DFT results

CaBiO3 in R-3 was studied in LDA (remark: doubtful: it includes the strain energy of another functional's geometry), where its energy of formation equals -2.14 eV/atom.

Within BEEF-vdW, the (010) surface of Ta2Ni2GeSi in Pmc21 (14.1 Å film) (remark: doubtful: it includes the strain energy of another functional's geometry) is found to have a surface energy of 2.35 J/m2.

Within r2SCAN, the (101) facet of AuCuIn4 in P4/mmm (t_film = 7.4 Å) is found to have a mean distance to the nearest neighbour of 2.745 Å, a distance between the film's outermost nuclei of 5.546 Å and a shortest distance between two atoms of 2.722 Å.

Within r2SCAN, Ni3Cu in Imm2 is found to have a net moment of 0.46 μB/atom.

The (0001) facet of Sr2PtSn6 in P-3m1 (t_film = 18.0 Å) was studied in r2SCAN+SOC (remark: doubtful: it includes the strain energy of another functional's geometry), where its surface energy equals 0.62 J/m2.

The (100) surface of Pd2Al in Pnma (5.4 Å film) was studied in HSE06, where its calculated band gap equals 0.00 eV.

The (010) facet of Sc5ZrP6 in C2/m (t_film = 11.1 Å) was studied in r2SCAN+SOC (remark: doubtful: it includes the strain energy of another functional's geometry), where its surface energy equals 1.62 J/m2.

Within HSE06, the (100) facet of LaPtBN in P4/nmm (t_film = 7.6 Å) is found to have a work function of 2.97 eV.